Computed values

Sn2ReWS8, 2D form | DFT (PBE) (remark: doubtful) | enthalpy of mixing from the two-dimensional end members SnReS4 and SnWS4 of the same structure type: -2.198 meV per atom
Hf6CN5 in C2/m | DFT (LDA) (remark: doubtful: it includes the strain energy of another functional's geometry) | formation energy from the elements: -2.02 eV/atom